First-principles data

Within PET-OMat-S (machine-learned potential), Ge at the In position (next to 1 As and 3 P) in trigonal In$_2$Ga$_4$PAs$_5$ (space group No. 156) (site fraction 1/8) is found to have a ΔE$_{sub}$ of 0.8 eV.

cubic RhPtSi (space group No. 216) was studied in r2SCAN, where its electronic density of states near the Fermi level (within about 0.4 eV) equals 0.316 states/eV per atom.

A neutral Te vacancy defect (next to 2 Ca and 4 La) in orthorhombic CaLa$_3$Te$_4$ (space group No. 65) (32-atom supercell) was studied in HSE06, where its electronic density of states near the Fermi level (within about 0.4 eV) equals 0.491 states/eV per atom.

Mn at the Ta position in rhombohedral TaS$_2$ (space group No. 166) (site fraction 1/8) was studied in rVV10, where its electronic density of states near the Fermi level (within about 0.4 eV) equals 0.489 states/eV per atom, its spin polarisation near the Fermi level equals -10.63 % and its maximum local spin moment equals 2.011 Bohr magnetons.